Calculated properties

Compound, Symmetry, Theory, Result
Zn6S3Te2Se, "C2, No. 5", Stillinger-Weber (force field), polycrystalline shear modulus in the Voigt-Reuss-Hill approximation 34.45 GPa; Young's modulus (Voigt–Reuss–Hill average) 90.81 GPa; maximum zone-centre vibrational frequency of the computational cell 427.6 cm^-1; ΔH_mix relative to Zn2STe (P-4m2) and Zn2SSe (P-4m2) 6.964 meV per atom; polycrystalline Poisson's ratio ν (Hill average) 0.318; aggregate compressional wave velocity V_P 5.139 km/s
Zn2PCl2, C2/m, MACE-MPA-0 (machine-learned potential), polycrystalline shear modulus in the Voigt-Reuss-Hill approximation 13.20 GPa; Young's modulus (Voigt–Reuss–Hill average) 34.95 GPa; polycrystalline Poisson's ratio ν (Hill average) 0.324; aggregate compressional wave velocity V_P 3.753 km/s; transverse wave speed c_T in a polycrystalline solid 1.917 km/s; Debye characteristic temperature from elastic data 229.9 K
Ga7As6Sb, "R3m, No. 160", DFT (PBEsol), polycrystalline shear modulus in the Voigt-Reuss-Hill approximation 39.13 GPa; Young's modulus (Voigt–Reuss–Hill average) 97.87 GPa; second-order elastic constant C11 122.8 GPa; second-order elastic constant C12 40.54 GPa; second-order elastic constant C13 32.19 GPa; second-order elastic constant C33 133.1 GPa
IrCa2B, "R3m, No. 160", SevenNet-l3i5 (machine-learned potential), polycrystalline shear modulus in the Voigt-Reuss-Hill approximation 13.10 GPa; Young's modulus (Voigt–Reuss–Hill average) 35.04 GPa; second-order elastic constant C11 97.54 GPa; second-order elastic constant C12 55.38 GPa; second-order elastic constant C13 5.93 GPa; second-order elastic constant C33 42.95 GPa
YTeI, Pmmn, rVV10, polycrystalline shear modulus in the Voigt-Reuss-Hill approximation 13.67 GPa; Young's modulus (Voigt–Reuss–Hill average) 34.32 GPa; polycrystalline Poisson's ratio ν (Hill average) 0.256
Al2GaSc3N6, "P3m1, No. 156", MACE-MPA-0 (machine-learned potential), polycrystalline shear modulus in the Voigt-Reuss-Hill approximation 59.87 GPa; Young's modulus (Voigt–Reuss–Hill average) 159.6 GPa; second-order elastic constant C11 253.2 GPa; second-order elastic constant C12 114.4 GPa; second-order elastic constant C13 119.2 GPa; second-order elastic constant C33 223.0 GPa
Hf3Ga, Pm-3n, PET-OMAD-S (machine-learned potential), polycrystalline shear modulus in the Voigt-Reuss-Hill approximation 45.28 GPa; Young's modulus (Voigt–Reuss–Hill average) 119.0 GPa; second-order elastic constant C11 205.2 GPa; second-order elastic constant C12 56.88 GPa; second-order elastic constant C44 32.17 GPa; polycrystalline Poisson's ratio ν (Hill average) 0.314
InScO3, "R-3, No. 148", PET-MAD-S 1.6 (machine-learned potential), polycrystalline shear modulus in the Voigt-Reuss-Hill approximation 78.00 GPa; Young's modulus (Voigt–Reuss–Hill average) 204.9 GPa; second-order elastic constant C11 310.1 GPa; second-order elastic constant C12 159.4 GPa; second-order elastic constant C13 119.8 GPa; second-order elastic constant C33 250.3 GPa
Ti3N, "P6322, No. 182", MACE-MPA-0 (machine-learned potential), polycrystalline shear modulus in the Voigt-Reuss-Hill approximation 66.61 GPa; Young's modulus (Voigt–Reuss–Hill average) 172.0 GPa; second-order elastic constant C11 219.4 GPa; second-order elastic constant C12 101.9 GPa; second-order elastic constant C13 80.14 GPa; second-order elastic constant C33 273.6 GPa
TlNO3, R3m, DFT (PBEsol), polycrystalline shear modulus in the Voigt-Reuss-Hill approximation 5.03 GPa; Young's modulus (Voigt–Reuss–Hill average) 13.78 GPa; second-order elastic constant C11 38.95 GPa; second-order elastic constant C12 20.63 GPa; second-order elastic constant C13 15.16 GPa
Cd2Si2P3Bi, "C2, No. 5", MACE-MPA-0 (machine-learned potential), polycrystalline shear modulus in the Voigt-Reuss-Hill approximation 16.52 GPa; Young's modulus (Voigt–Reuss–Hill average) 45.24 GPa; polycrystalline Poisson's ratio ν (Hill average) 0.370; aggregate compressional wave velocity V_P 4.014 km/s; transverse wave speed c_T in a polycrystalline solid 1.826 km/s; Debye characteristic temperature from elastic data 211.2 K
NiMoTi, "I4mm, No. 107", SevenNet-0 (machine-learned potential), polycrystalline shear modulus in the Voigt-Reuss-Hill approximation 12.47 GPa; Young's modulus (Voigt–Reuss–Hill average) 36.50 GPa; second-order elastic constant C11 173.6 GPa; second-order elastic constant C12 155.6 GPa; second-order elastic constant C13 177.5 GPa; second-order elastic constant C33 234.1 GPa